Simulation summary

formula  case  method  shortest interfacial N-Rh bond, adsorbate N to substrate Rh [Å]
adsorbed pyridine on the bare Rh(111) surface  coverage 1.01 per nm², intact  rev-vdW-DF2  2.10